antipolar orthorhombic (Pbca) HfO2 with La on 6.25% of the cation sites, compensating vacancies on 1.56% of the O sites and uncompensated vacancies on 3.12% of the O sites, stress-free, one quasi-random Hf30La2O61 cell
functional: DFT (r2SCAN)
remark: not checked against measurements
shortest axis of the pseudocubic unit cell: 5.022 Å
intermediate-length cell edge in the pseudocubic setting: 5.094 Å
largest of the three pseudocubic cell lengths: 5.256 Å

polar orthorhombic (Pca21) Hf0.5Zr0.5O2 with Sr on 6.25% of the cation sites and compensating vacancies on 3.12% of the O sites, clamped to the polar phase's (001) plane at +2% biaxial strain, in its own lowest orientation, one quasi-random Hf15Zr15Sr2O62 cell
functional: DFT-LDA
remark: not checked against measurements
shortest axis of the pseudocubic unit cell: 4.946 Å
intermediate-length cell edge in the pseudocubic setting: 5.102 Å
largest of the three pseudocubic cell lengths: 5.324 Å